Calculated properties

Co(0001) (clean surface), surface Co atom (bonded to 9 Co, and to Cl and Ta of the adsorbate; 0.1 Å above the adsorbate-free surface's top heavy atom) beside the adsorbed product of the step TaCl5 → TaCl4* + Cl*, θ = 1.19 nm⁻² / RPBE ΔSCF on r2SCAN+rVV10 geometries (remark: its lab check passed, but had no case like this; its calibration, in a metal, may not carry over; the product may have lower forms; about the mean of a spin-split line) / Co 2p3/2 core-level binding energy (CLBE, Fermi-level reference, aligned to one measured peak): 778.12 eV